First-principles data

PBE predicts that MgZn$_3$O$_4$ (P3m1, trigonal) has a volume per atom of 12.3 Å³ per atom.